DFT-PBEsol run on vacancy-compensated Y-doped Zn0.67Mg0.33O in the layered hexagonal phase, kept flat, with 12.5% Y and 6.25% vacancies per cation site, stress-free, one quasi-random Zn23Mg16Y6O48 cell (remark: not checked against measurements) finished: lattice parameter a = 3.511 angstrom, lattice parameter c = 4.431 angstrom
r2SCAN+rVV10 run on Mg/W co-doped rocksalt AlN with 12.5% Mg and 4.17% W on the cation sites, stress-free, one quasi-random Al40Mg6W2N48 cell (remark: not checked against measurements) finished: lattice parameter a = 4.088 angstrom